Simulation summary

formula & case & theory & remark & log10(k/s⁻¹) from the adsorbed state at 300 °C & log10(k/s⁻¹) from the adsorbed state at 400 °C \\
\hline
α-cristobalite SiO2(101) with 4.9 single silanols per nm² & reaction O-WF5* + H2S → O-WF4(SH)* + HF (co-reactant's ligand exchange; following O-H* + WF6 → O-WF5* + HF; the grafted W is bonded to one O of the surface), 1.63 nm² cell & transition-state theory on HSE06-D3(BJ)//r2SCAN+rVV10 with a ωB97M-V cluster correction & r2SCAN+rVV10 missed its lab check on barriers; a higher saddle may lie on the way & -1.2 & 0.3 \\